Q: What does r2SCAN give for the La3Ir2PtSn3 (10-10) surface (P-62m) (t_film = 13.0 Å)?
A: The work function φ is 2.71 eV.

Q: What does r2SCAN+SOC give for an Al-on-Zn substitution (site 2 of 3) in Mg2Zn5Te7 (Imm2) (1 out of 10) (remark: doubtful: it includes the strain energy of another functional's geometry)?
A: The energy of substitution is 1.43 eV.

Q: What does BEEF-vdW give for a Ni-on-Pd substitution in W2Ir9Pd (P4/mmm) (1 out of 4)?
A: The energy of substitution is -0.17 eV.

Task: estimate the vdW-DF-cx result for the neutral C interstitial in MnAu5Cu (P4/mmm) (simulation box of 28 atoms).
Answer: average DOS within approximately ±0.4 eV of the Fermi level 0.372 states/eV per atom, degree of spin polarisation around EF -18.70 %, total magnetic moment per cell 16.52 Bohr magnetons and largest single-site spin moment (m_max) 4.101 Bohr magnetons

Task: estimate the BEEF-vdW result for a two-dimensional crystal of diarsenic trioxide (As2O3) (C2) (3L).
Answer: IP 6.15 eV

Q: What does HSE06 give for FeCo2 (P21/m)?
A: The theoretical band-gap energy is 0.00 eV.

Task: estimate the PBEsol+DMFT result for Ru2Co3Ni5 (P3m1).
Answer: largest long-lived d-shell local moment in the paramagnetic state 1.040 Bohr magnetons and maximum instantaneous local moment of a d shell 1.695 Bohr magnetons

Task: estimate the PBEsol result for CdPb3SSeTe2 (Fmmm).
Answer: ΔHf -0.39 eV per atom

Task: estimate the LDA result for the (001) surface of Co2Cu2Al (I4/mmm) (21.3 Å film).
Answer: surface energy σ 2.14 J m⁻²

Task: estimate the rVV10 result for a sheet of HfS2 (R-3m) (3 layers).
Answer: mh* (harmonic average over directions) 0.281 m_e

Task: estimate the PBEsol result for the MgLaY (100) surface (I4mm) (t_film = 3.7 Å).
Answer: average DOS within approximately ±0.2 eV of the Fermi level 2.300 states/eV per atom

Q: What does HSE06 give for CeIrGa3 (Fmm2)?
A: The average DOS within approximately ±0.4 eV of the Fermi level is 0.646 states/eV per atom.

Q: What does PBEsol give for a Se-on-N substitution in Hf3Zn3N (Fd-3m) (1 out of 4)?
A: The energy of substitution is 3.50 eV.

Task: estimate the r2SCAN+D3(BJ) result for a sheet of beta-InSe (P63/mmc) (2 layers).
Answer: IP 5.93 eV

Task: estimate the HSE06 result for a Li-on-Ge substitution (site 2 of 4) in Sn3Ge4S3Se4 (Cm) (1 out of 12).
Answer: theoretical E_LUMO − E_HOMO 0.000 eV

Task: estimate the r2SCAN result for an In-on-Ag substitution in Au3Ag2Sn2 (C2/m) (1 out of 8).
Answer: average DOS within approximately ±0.4 eV of the Fermi level 0.304 states/eV per atom